{"formula": "hydroxylated tetragonal SrTiO3(001) surface with SrO termination in reconstructed form, carrying OH that bridge two Sr and lattice OH, after 5.0 HF per nm² have adsorbed", "case": "cell area 1.21 nm²", "xc": "r²SCAN+rVV10", "remark": "a rebuilt layer, which a real surface needn't reach; from a provisional projection", "mean H-O ICOHP for added hydrogen bonded to 1 O [eV]": -9.17, "ICOBI-derived mean bond order of H–O bonds formed by added H having 1 O in the first coordination shell": 0.72}